Q: What does DFT-LDA give for F_O (4-fold site) in strontium zirconium ruthenium oxide (Sr₂ZrRuO₆) in #87 (16.7% F doping)?
A: The density of states within about 0.4 eV of the Fermi level is 0.399 states/eV per atom, the spin polarisation near the Fermi level is -40.93 %, the net spin moment of the cell is 0.941 μB and the largest spin moment on one atom is 0.670 μB.

Q: What does GGA-PBEsol give for zirconium molybdenum tungsten telluride (Zr₂MoWTe₁₆) in #97?
A: The density of states within about 0.4 eV of the Fermi level is 0.338 states/eV per atom and the energy of mixing from ZrWTe8 and ZrMoTe8 in the P422 structure is -0.177 meV/atom.